Calculated properties

## Sr23BeHf4O32 (110) surface [Cm, no. 8]
PBEsol results
surface energy σ: 0.63 J m⁻²

## Ta8Sn (301) surface [I4/mmm, no. 139]
r2SCAN results
surface energy σ: 2.35 J m⁻²

## Sc3Cu4Ga4 (001) surface [Immm, no. 71]
r2SCAN results
surface energy σ: 1.45 J m⁻²

## SmSb3Se6 (10-1) surface [P21/m, no. 11]
r2SCAN+rVV10 results
surface energy σ: 0.26 J m⁻²

## SrNi2Ir3 (21-30) surface [P6/mmm, no. 191], spin polarization neglected
r2SCAN results
surface energy σ: 2.03 J m⁻²

## CuAu2AsO4 [P1], (010) surface
r2SCAN results
remark: may be polar
surface energy σ: 0.48 J m⁻²

## V2O3 (201) surface [Ia-3, no. 206]
r2SCAN results
surface energy σ: 1.73 J m⁻²

## CsLaCdS3 (130) surface [Cmcm, no. 63]
r2SCAN results
surface energy σ: 0.35 J m⁻²

## WSi (201) surface [P213, no. 198]
r2SCAN results
surface energy σ: 2.57 J m⁻²

## Pb16AuZr12Ti3O48 (011) surface [P1, no. 1]
r2SCAN results
surface energy σ: 0.96 J m⁻²

## LiSrP (11-20) surface [P63/mmc, no. 194]
r2SCAN results
surface energy σ: 0.78 J m⁻²

## Be4Te3Se (201) surface [P-4m2, no. 115]
r2SCAN+rVV10 results
remark: may be polar
surface energy σ: 0.71 J m⁻²

## Ge3TeSe2 (10-12) surface [P3m1, no. 156]
r2SCAN results
surface energy σ: 0.19 J m⁻²

## ZrTiTe4 (001) surface [P2/m, no. 10]
r2SCAN+D4 results
surface energy σ: 0.14 J m⁻²

## Ag3SbS4 (001) surface [I-42m, no. 121]
r2SCAN results
surface energy σ: 0.25 J m⁻²

## Ba5Bi2O2 [P4/mmm], (101) surface
r2SCAN results
surface energy σ: 0.48 J m⁻²

## MnFeCoNi (110) surface [F-43m, no. 216]
r2SCAN results
surface energy σ: 2.24 J m⁻²

## Y2In3 (110) surface [P4/mbm, no. 127]
r2SCAN results
surface energy σ: 1.03 J m⁻²

## K2UF6 (20-21) surface [P-62m, no. 189]
r2SCAN+rVV10 results
remark: may be polar
surface energy σ: 0.55 J m⁻²

## MnCo2Ga4 (102) surface [P4/mmm, no. 123]
r2SCAN results
surface energy σ: 1.64 J m⁻²

## Ca7MnRu16O48 (0001) surface [P-31m, no. 162]
r2SCAN results
remark: may be polar
surface energy σ: 1.07 J m⁻²

## TiCo2B4 (001) surface [Immm, no. 71], spin polarization neglected
r2SCAN results
surface energy σ: 2.89 J m⁻²

## LiPd (20-21) surface [P-6m2, no. 187]
r2SCAN results
surface energy σ: 1.19 J m⁻²

## LiNb2O5 [Cmcm], (001) surface
r2SCAN results
surface energy σ: 0.83 J m⁻²

## Y16Zn7CrS32 (100) surface [P-43m, no. 215]
r2SCAN results
remark: may be polar
surface energy σ: 0.74 J m⁻²

## Bi3AsSe3 (10-2) surface [P21/m, no. 11]
r2SCAN results
surface energy σ: 0.16 J m⁻²

## Ti2MnFe3 (10-13) surface [P63/mmc, no. 194]
r2SCAN results
surface energy σ: 2.39 J m⁻²

## umangite (Cu3Se2), (101) slab
r2SCAN results
surface energy σ: 0.43 J m⁻²

## Zr2NiGe (10-1) surface [P21/m, no. 11], spin polarization neglected
r2SCAN results
surface energy σ: 1.84 J m⁻²

## Ra19In9N9 (100) surface [C2/m, no. 12]
r2SCAN+rVV10 results
surface energy σ: 0.49 J m⁻²

## Zr2VAl3 (01-12) surface [R-3m, no. 166]
PBEsol results
surface energy σ: 2.09 J m⁻²

## Sr2Fe2O5 (111) surface [Fmmm, no. 69]
r2SCAN results
remark: may be polar
surface energy σ: 1.07 J m⁻²